First-principles data

r2SCAN+rVV10 predicts that FrLuTe4 (P4/nbm) has a shortest Te–Te bond length of 2.81 angstrom, a nearest-neighbour bond length d(Lu–Te) of 3.15 angstrom and a nearest-neighbour bond length d(Fr–Te) of 3.96 angstrom.

r²SCAN predicts that ordered Hf0.8Ti0.2N (R-3m) has an elastic shear modulus of 171 GPa, a Young's modulus of elasticity of 426 GPa, a Poisson's coefficient ν of 0.24, a D_calc of 12.3 g cm⁻³, a bulk modulus (K) of 278 GPa and a universal anisotropy index A^U of 0.34.

r²SCAN gives Si3C (P-4m2) a reflectance (λ = 450 nm) of 34 %, a reflectance (λ = 550 nm) of 30 %, a reflectance (λ = 633 nm) of 29 % and a reflectance (λ = 650 nm) of 29 %.

r²SCAN predicts that Ti6FeSb2 (P-62m) has a calculated energy gap including spin-orbit interaction of 0.00 eV.